| compound | case | theory | remark | result |
|---|---|---|---|---|
| homogeneous gas reaction in which Mo(CO)5 oxidatively adds Si2H6 to afford Mo(SiH3)2(CO)5 | - | ωB97X-D3(BJ) (ωB97X-V for some structures) | - | entropy of the singlet transition state relative to the separated reactants at 298 K and 1 bar -155.0 J/(mol K); ZPE(TS) − ΣZPE(isolated reactants) for the singlet path 4.1 kJ/mol |
| vapor-phase conversion of Ir(acac)(CO) into IrH(CH3O)(acac)(CO) by oxidative addition of CH3OH | acac: acetylacetonate | ωB97X-D3(BJ) | - | entropy of the singlet transition state relative to the separated reactants at 298 K and 1 bar -171.9 J/(mol K); ZPE(TS) − ΣZPE(isolated reactants) for the singlet path -5.7 kJ/mol |
| the gas-phase silylation IrH(CO)4 + Si2H6 → Ir(SiH3)(CO)4 + SiH4 | - | ωB97X-D3(BJ) | - | entropy of the singlet transition state relative to the separated reactants at 298 K and 1 bar -147.1 J/(mol K); ZPE(TS) − ΣZPE(isolated reactants) for the singlet path -8.1 kJ/mol |
| gas-phase reaction MoOCl4 + Si(OH)(OSiH3)3 → MoO(OSi(OSiH3)3)Cl3 + HCl | second reactant: a molecular model of a lone silanol; surface modeled: silica | ωB97X-D3(BJ) | - | entropy of the singlet transition state relative to the separated reactants at 298 K and 1 bar -213.6 J/(mol K); ZPE(TS) − ΣZPE(isolated reactants) for the singlet path -7.3 kJ/mol |
| gas-phase addition reaction of OsO4 with CH4 giving OsO2(CH3O)(OH) | - | ωB97X-D3(BJ) | - | entropy of the singlet transition state relative to the separated reactants at 298 K and 1 bar -121.9 J/(mol K); ZPE(TS) − ΣZPE(isolated reactants) for the singlet path -4.4 kJ/mol |
| gas-phase formation of BCl2N(CH3)2 and HCl from BCl3 and HN(CH3)2 by protonolysis | - | ωB97X-D3(BJ) | - | entropy of the singlet transition state relative to the separated reactants at 298 K and 1 bar -164.3 J/(mol K); ZPE(TS) − ΣZPE(isolated reactants) for the singlet path -3.1 kJ/mol |
| gas-phase abstraction pathway from RuCl2(CO)3 + H to RuCl(CO)3 + HCl | - | ωB97X-D3(BJ) | - | ΔS‡ (298 K, 1 bar, doublet path, vs. separated reactants) -97.8 J/(mol K); ZPVE term in the enthalpy barrier for the doublet channel with respect to infinitely separated reactants 12.4 kJ/mol |
| gas-phase conversion of Hf(N(CH3)2)4 to Hf(N(CH3)2)3(SiH3) by SiH4 with elimination of HN(CH3)2 | - | ωB97X-D3(BJ) | - | entropy of the singlet transition state relative to the separated reactants at 298 K and 1 bar -142.8 J/(mol K); ZPE(TS) − ΣZPE(isolated reactants) for the singlet path 2.0 kJ/mol |
| gas-phase reaction Ru(tmm)(CO)2 + Si(OOH)(OSiH3)3 → RuH(OOSi(OSiH3)3)(tmm)(CO)2 | second reactant: a molecular model of a hydroperoxide; surface modeled: silica; tmm: trimethylenemethane | ωB97X-D3(BJ) | - | entropy of the singlet transition state relative to the separated reactants at 298 K and 1 bar -207.6 J/(mol K); ZPE(TS) − ΣZPE(isolated reactants) for the singlet path -9.3 kJ/mol |
| homogeneous gas-phase silylation step Nb(CH3)3Cl2 + SiH4 → Nb(SiH3)(CH3)3Cl + HCl | - | ωB97X-D3(BJ) | - | entropy of the singlet transition state relative to the separated reactants at 298 K and 1 bar -144.7 J/(mol K); ZPE(TS) − ΣZPE(isolated reactants) for the singlet path 2.0 kJ/mol |
| gas-phase conversion of Nb(N(CH3)2)5 to Nb(N(CH3)2)4(SiH3) by SiH4 with elimination of HN(CH3)2 | - | ωB97X-D3(BJ) | - | entropy of the singlet transition state relative to the separated reactants at 298 K and 1 bar -152.1 J/(mol K); ZPE(TS) − ΣZPE(isolated reactants) for the singlet path 4.7 kJ/mol |
| gas-phase oxidative addition Ir(acac)(CO) + N2H4 → Ir(acac)(NH2)2(CO) | acac: acetylacetonate | ωB97X-D3(BJ) | spin-contaminated | entropy of the singlet transition state relative to the separated reactants at 298 K and 1 bar -164.7 J/(mol K); ZPE(TS) − ΣZPE(isolated reactants) for the singlet path -6.2 kJ/mol |